DFT results

According to PBEsol ΔSCF on r2SCAN+rVV10 geometries, a surface Ta atom (bonded to H and 10 Ta, and to Si of the adsorbate; 0.1 Å above the adsorbate-free surface's top heavy atom) beside reacted SiH(NMe2)3 (split into C6H18N3Si (on Ta) and H (on Ta)) on adsorbate-free Ta(110) (coverage 0.81 per nm²) (remark: its lab check passed, but had no case like this; other products may be lower) has a Ta 4f7/2 core-level binding energy relative to E$_F$ (calibrated against one experimental peak) of 21.86 eV and a tantalum 4f7/2 core-electron binding energy shift (ΔCEBE) from the same level in the substrate of 0.30 eV.
At the PBEsol ΔSCF on r2SCAN+rVV10 geometries level, a surface Ta atom (bonded to 3 N, and to 2 O and Cl of the adsorbate; level with the adsorbate-free surface's top heavy atom) beside reacted MoO2Cl2 (split into ClMo (on Ta), 2 × O (on Ta) and Cl (on Ta)) on bare θ-TaN(0001), ending in Ta (coverage 1.12 per nm²) (remark: its lab check passed, but had no case like this; the surface is metastable, as it has a lower form; its calibration, in a metal, may not carry over; other products may be lower) shows a Ta 4f7/2 core-level binding energy relative to E$_F$ (calibrated against one experimental peak) of 23.34 eV.